P-4m2 AlInP2(001) [zincblende (100)] on P42/nmc ZrO2(001) by r2SCAN+rVV10 with HSE06 band edges -> valence band offset (AlInP2 relative to ZrO2) 3.70 eV, conduction band offset (AlInP2 relative to ZrO2) 0.192 eV
Pd(111) on YTaO4(−111) (M′-fergusonite structure) by r2SCAN+rVV10 (remark: this method failed a lab check: a work of adhesion's change between two substrates) -> W_sep 1.11 J/m², work of adhesion (limited to the metal's work of cohesion) 1.11 J/m², contact angle θ 114 °
junction between ZnCdSe (Zn fraction 0.3125) and Zn0.5Cd0.4375Mg0.0625S0.6875Se0.3125, (001) orientation, at the in-plane lattice constant of InP by HSE06 with spin–orbit coupling -> conduction band offset (Zn0.5Cd0.4375Mg0.0625S0.6875Se0.3125 relative to Zn0.3125Cd0.6875Se) 0.328 eV, valence band offset (Zn0.3125Cd0.6875Se relative to Zn0.5Cd0.4375Mg0.0625S0.6875Se0.3125) 0.304 eV, theoretical band gap of Zn0.3125Cd0.6875Se 1.56 eV, theoretical band gap of Zn0.5Cd0.4375Mg0.0625S0.6875Se0.3125 2.19 eV
AuNi electrode on alumina by r2SCAN (remark: a learned potential made the glass; this method failed a lab check: effective work function on HfO₂) -> Φm,eff 4.85 eV